Crystal	Symmetry	Theory	Result
TiMoBi	Cmcm	r2SCAN+rVV10	states at the Fermi level per eV per atom of its element (Ti 3d) 1.68; states at the Fermi level per eV per atom of its element (Mo 4d) 0.55; states at the Fermi level per eV per atom of its element (Bi 6s) 0.031; states at the Fermi level per eV per atom of its element (Bi 6p) 0.34
AuCoLa2C	#123	r2SCAN meta-GGA	states at the Fermi level per eV per atom of its element (La 5d) 0.58; states at the Fermi level per eV per atom of its element (La 4f) 0.068; states at the Fermi level per eV per atom of its element (Co 3d) 0.41; states at the Fermi level per eV per atom of its element (Au 5d) 0.068; states at the Fermi level per eV per atom of its element (C 2p) 0.068
Mn3ScGe2	#194	r2SCAN meta-GGA	states at the Fermi level per eV per atom of its element (Sc 3d) 0.70; states at the Fermi level per eV per atom of its element (Mn 3d) 0.66; states at the Fermi level per eV per atom of its element (Ge 4s) 0.010; states at the Fermi level per eV per atom of its element (Ge 4p) 0.18
SnIn4MgSe8	#160	r2SCAN+rVV10	states at the Fermi level per eV per atom of its element (In 5s) 0.11; states at the Fermi level per eV per atom of its element (In 5p) 0.049; states at the Fermi level per eV per atom of its element (Sn 5s) 0.84; states at the Fermi level per eV per atom of its element (Sn 5p) 0.018; states at the Fermi level per eV per atom of its element (Se 4p) 0.26
HfTe	#109	r2SCAN meta-GGA	states at the Fermi level per eV per atom of its element (Hf 5d) 0.090; states at the Fermi level per eV per atom of its element (Te 5s) 0.001; states at the Fermi level per eV per atom of its element (Te 5p) 0.004
TiCrO4	#14	r2SCAN+U	states at the Fermi level per eV per atom of its element (Cr 3d) 0.16; states at the Fermi level per eV per atom of its element (Ti 3d) 0.018; states at the Fermi level per eV per atom of its element (O 2p) 0.041
ZnAgSr	#62	r2SCAN meta-GGA	states at the Fermi level per eV per atom of its element (Sr 4d) 0.76; states at the Fermi level per eV per atom of its element (Ag 4d) 0.034; states at the Fermi level per eV per atom of its element (Zn 3d) 0.004
Au3Sr2	#63	r2SCAN meta-GGA	states at the Fermi level per eV per atom of its element (Sr 4d) 0.42; states at the Fermi level per eV per atom of its element (Au 5d) 0.043
Mo12P7	#174	r2SCAN meta-GGA	states at the Fermi level per eV per atom of its element (Mo 4d) 0.74; states at the Fermi level per eV per atom of its element (P 3p) 0.12
Au2GdLi	#194	r2SCAN meta-GGA	states at the Fermi level per eV per atom of its element (Gd 5d) 1.00; states at the Fermi level per eV per atom of its element (Gd 4f) 0.057; states at the Fermi level per eV per atom of its element (Au 5d) 0.052
Mn5Fe5Si6	Amm2	r2SCAN meta-GGA	states at the Fermi level per eV per atom of its element (Mn 3d) 0.59; states at the Fermi level per eV per atom of its element (Fe 3d) 0.83; states at the Fermi level per eV per atom of its element (Si 3p) 0.16
MgLa2	#139	r2SCAN meta-GGA	states at the Fermi level per eV per atom of its element (La 5d) 0.75; states at the Fermi level per eV per atom of its element (La 4f) 0.080
Mg4AlSn	P4/mmm	r2SCAN meta-GGA	states at the Fermi level per eV per atom of its element (Al 3p) 1.16; states at the Fermi level per eV per atom of its element (Sn 5s) 0.012; states at the Fermi level per eV per atom of its element (Sn 5p) 0.52
TiV2S4	C2/m	r2SCAN meta-GGA	states at the Fermi level per eV per atom of its element (Ti 3d) 0.20; states at the Fermi level per eV per atom of its element (V 3d) 0.51; states at the Fermi level per eV per atom of its element (S 3p) 0.041
Sr2Pt4InSb3	P-4m2	r2SCAN meta-GGA	states at the Fermi level per eV per atom of its element (Sr 4d) 0.45; states at the Fermi level per eV per atom of its element (Pt 5d) 0.36; states at the Fermi level per eV per atom of its element (In 5s) 0.095; states at the Fermi level per eV per atom of its element (In 5p) 0.47; states at the Fermi level per eV per atom of its element (Sb 5s) 0.062; states at the Fermi level per eV per atom of its element (Sb 5p) 0.46
IrFeCa	#74	r2SCAN meta-GGA	states at the Fermi level per eV per atom of its element (Ca 3d) 0.36; states at the Fermi level per eV per atom of its element (Fe 3d) 0.76; states at the Fermi level per eV per atom of its element (Ir 5d) 0.45
Sn2GeTe3	#71	r2SCAN+rVV10	states at the Fermi level per eV per atom of its element (Sn 5s) 0.00; states at the Fermi level per eV per atom of its element (Sn 5p) 0.002; states at the Fermi level per eV per atom of its element (Ge 4s) 0.00; states at the Fermi level per eV per atom of its element (Ge 4p) 0.021; states at the Fermi level per eV per atom of its element (Te 5s) 0.001; states at the Fermi level per eV per atom of its element (Te 5p) 0.001
Ni9EuSi2	#141	r2SCAN meta-GGA	states at the Fermi level per eV per atom of its element (Eu 5d) 0.25; states at the Fermi level per eV per atom of its element (Eu 4f) 3.48; states at the Fermi level per eV per atom of its element (Ni 3d) 0.88; states at the Fermi level per eV per atom of its element (Si 3p) 0.18
Ru7U4Ge6	#229	r2SCAN meta-GGA	states at the Fermi level per eV per atom of its element (U 6d) 0.50; states at the Fermi level per eV per atom of its element (U 5f) 2.62; states at the Fermi level per eV per atom of its element (Ru 4d) 0.60; states at the Fermi level per eV per atom of its element (Ge 4s) 0.015; states at the Fermi level per eV per atom of its element (Ge 4p) 0.25
Y5Ca3Se8	#166	r2SCAN meta-GGA	states at the Fermi level per eV per atom of its element (Ca 3d) 0.23; states at the Fermi level per eV per atom of its element (Y 4d) 0.75; states at the Fermi level per eV per atom of its element (Se 4p) 0.054
Mn2Au3Al	Cmmm	r2SCAN meta-GGA	states at the Fermi level per eV per atom of its element (Mn 3d) 0.35; states at the Fermi level per eV per atom of its element (Au 5d) 0.066; states at the Fermi level per eV per atom of its element (Al 3p) 0.27
AgCoLa2C	#123	r2SCAN meta-GGA	states at the Fermi level per eV per atom of its element (La 5d) 0.56; states at the Fermi level per eV per atom of its element (La 4f) 0.061; states at the Fermi level per eV per atom of its element (Co 3d) 0.46; states at the Fermi level per eV per atom of its element (Ag 4d) 0.041; states at the Fermi level per eV per atom of its element (C 2p) 0.051
PtRu4Sc5	#123	r2SCAN meta-GGA	states at the Fermi level per eV per atom of its element (Sc 3d) 0.37; states at the Fermi level per eV per atom of its element (Ru 4d) 0.43; states at the Fermi level per eV per atom of its element (Pt 5d) 0.14
InAu4Mg3	#123	r2SCAN meta-GGA	states at the Fermi level per eV per atom of its element (Au 5d) 0.051; states at the Fermi level per eV per atom of its element (In 5s) 0.090; states at the Fermi level per eV per atom of its element (In 5p) 0.44
Ga4NbTi2	#139	r2SCAN meta-GGA	states at the Fermi level per eV per atom of its element (Ti 3d) 1.05; states at the Fermi level per eV per atom of its element (Nb 4d) 0.68; states at the Fermi level per eV per atom of its element (Ga 4s) 0.008; states at the Fermi level per eV per atom of its element (Ga 4p) 0.11
Pb3CuZr5	#193	r2SCAN meta-GGA	states at the Fermi level per eV per atom of its element (Zr 4d) 1.05; states at the Fermi level per eV per atom of its element (Cu 3d) 0.11; states at the Fermi level per eV per atom of its element (Pb 6s) 0.009; states at the Fermi level per eV per atom of its element (Pb 6p) 0.10
Au14GeSb	#38	r2SCAN meta-GGA	states at the Fermi level per eV per atom of its element (Au 5d) 0.072; states at the Fermi level per eV per atom of its element (Ge 4s) 0.064; states at the Fermi level per eV per atom of its element (Ge 4p) 0.35; states at the Fermi level per eV per atom of its element (Sb 5s) 0.044; states at the Fermi level per eV per atom of its element (Sb 5p) 0.40
AlInZnY2	#11	r2SCAN meta-GGA	states at the Fermi level per eV per atom of its element (Y 4d) 0.91; states at the Fermi level per eV per atom of its element (Zn 3d) 0.015; states at the Fermi level per eV per atom of its element (In 5s) 0.018; states at the Fermi level per eV per atom of its element (In 5p) 0.24; states at the Fermi level per eV per atom of its element (Al 3p) 0.23
Ni3Y5	#193	r2SCAN meta-GGA	states at the Fermi level per eV per atom of its element (Y 4d) 1.04; states at the Fermi level per eV per atom of its element (Ni 3d) 0.34
Mo4V3Nb4	#12	r2SCAN meta-GGA	states at the Fermi level per eV per atom of its element (Nb 4d) 0.73; states at the Fermi level per eV per atom of its element (V 3d) 1.27; states at the Fermi level per eV per atom of its element (Mo 4d) 0.48
NiCo7Si16	#225	r2SCAN meta-GGA	states at the Fermi level per eV per atom of its element (Co 3d) 0.41; states at the Fermi level per eV per atom of its element (Ni 3d) 0.16; states at the Fermi level per eV per atom of its element (Si 3p) 0.20
InPd2RuSc4	#166	r2SCAN meta-GGA	states at the Fermi level per eV per atom of its element (Sc 3d) 0.55; states at the Fermi level per eV per atom of its element (Ru 4d) 0.43; states at the Fermi level per eV per atom of its element (Pd 4d) 0.35; states at the Fermi level per eV per atom of its element (In 5s) 0.053; states at the Fermi level per eV per atom of its element (In 5p) 0.66